Simulation summary

PBEsol run on a 6-atom In cluster on hydroxylated α-Al2O3(0001), with 15.3 bridging OH per nm², unreacted with the surface (remark: the same calculation in r2SCAN+rVV10 missed its lab check; the flat form isn't level) finished: energy of the heaped or upright form less the flat-lying form = -0.21 eV